Computed values

gas-phase electron-impact dissociative ionization e + MoO(NH2)2 → Mo(NH2)2⁺ + O + 2e / PBE0-D3(BJ)//ωB97X-D3(BJ) (remark: not checked against measurements; a ground state's spin is unsure) / E_th (thermochemical, 0 K): 13.03 eV